Fe₂Co₂Ni₅Au₃ [Cm, No. 8] / HSE (remark: doubtful: it includes the strain energy of another functional's geometry) / energy of mixing from FeCoNi4 and FeCoAu4 in the Amm2 structure 37.32 meV/atom